Calculated properties

- Cl(0.5 ML, fourfold hollow)/Cu(100) in a c(2×2) structure, HfCl4 adsorbed, 1.01 nm² periodic slab model: r²SCAN+rVV10 shortest hafnium–chlorine distance, from the molecule to the surface 3.55 angstrom, net molecular charge in the adsorbed state (Bader partitioning) 0.00 e
- clean (110) surface of tungsten, reaction LaCp3 → C15H14La* + H* (by C-H scission; LaCp3 = tris(cyclopentadienyl)lanthanum) at a full inhibitor layer of butanethiol (bound by BuSH → C4H9S* + ½ H2; 6.1 per nm²), less one molecule per cell,, in-plane cell area 1.48 nm², pressure of the gas 10 Pa: transition-state theory on rev-vdW-DF2//r²SCAN+rVV10 (remark: not checked against measurements; from a constrained structure, not a true saddle; the final products' energy is unknown; the inhibitors move aside, over an unknown barrier; the reference layer relaxed to a lower form; the top may be a constrained point on the way into the layer; with estimated vibrations) log10 of the net rate per site in s⁻¹ at 150 °C, for this reaction in the absence of competing ones -44.0, log10 of the net rate per site in s⁻¹ at 250 °C, for this reaction in the absence of competing ones -36.1, log10 of the net rate per site in s⁻¹ at 350 °C, for this reaction in the absence of competing ones -30.7
- a-HfO<sub>2</sub> with an OH site density of 6.7 sites/nm², reaction O-H* + Hf(MeCp)2Me2 → O-Hf(MeCp)Me2* + MeCpH (Hf(MeCp)2Me2 = dimethylbis(methylcyclopentadienyl)hafnium) at a full inhibitor layer of acetylacetone (enol) (bound by Hacac + OH* → C5H7O2* + H2O; 3.3 per nm²), less one molecule per cell,, in-plane cell area 1.19 nm², pressure of the gas 10 Pa: transition-state theory on optB88-vdW//r²SCAN+rVV10 (remark: not checked against measurements; from a constrained structure, not a true saddle; one patch of a glass that a learned potential made; with estimated vibrations) decadic logarithm of the rate coefficient in s⁻¹ for reaction out of the adsorbed state at 250 °C -25.1
- clean (0001) surface of ruthenium, reaction [C6H6N]* + HfCp2Me2 → Me* + [C6H6N]Hf(C5H5)2Me* (HfCp2Me2 = bis(cyclopentadienyl)dimethylhafnium) at a full inhibitor layer of aniline (bound by aniline → C6H6N* + ½ H2; 1.9 per nm²), in-plane cell area 1.57 nm², pressure of the gas 10 Pa: transition-state theory on optB88-vdW//r²SCAN+rVV10 (remark: not checked against measurements; from a constrained structure, not a true saddle; with estimated vibrations) decadic logarithm of the rate coefficient in s⁻¹ for reaction out of the adsorbed state at 250 °C 9.9
- bare TiN(100), reaction MoCl5 → MoCl4* + Cl* at a full inhibitor layer of 1,2-ethanedithiol (bound by ethanedithiol → C2H5S2* + ½ H2; 3.4 per nm²), 1.78 nm² cell, gas at 10 Pa: transition-state theory on optB88-vdW//r²SCAN+rVV10 (remark: not checked against measurements; from a constrained structure, not a true saddle; its electronic state is in doubt; other bonds change too; the adsorbed precursor is ionized, so this holds only at about one per cell; the inhibitors move aside, over an unknown barrier; the rate leaves out the wait in a deeper state, so may be far too fast; the reference layer relaxed to a lower form; the top may be a constrained point on the way into the layer; with estimated vibrations) Arrhenius activation energy of the surface reaction starting from the adsorbed state at 400 °C 0.41 eV, decadic logarithm of the rate coefficient in s⁻¹ for reaction out of the adsorbed state at 400 °C 8.1
- dried non-crystalline SiO<sub>2</sub> featuring exposed, strained Si sites and free OH groups at an areal density of 1.4 nm⁻², bis(ethylcyclopentadienyl)ruthenium adsorbed on a full inhibitor layer of (dimethylamino)trimethylsilane (bound by SiMe3(NMe2) → SiC3H9* + C2H6N*; 0.7 per nm²), in-plane cell area 1.45 nm², pressure of the gas 10 Pa: transition-state theory on HSE06-D3(BJ)//r²SCAN+rVV10 (remark: not checked against measurements; one patch of a glass that a learned potential made; the slab has a lower form; with estimated vibrations) log10 θ<sub>eq</sub> of the intact molecule at 250 °C, neglecting reactions -4.0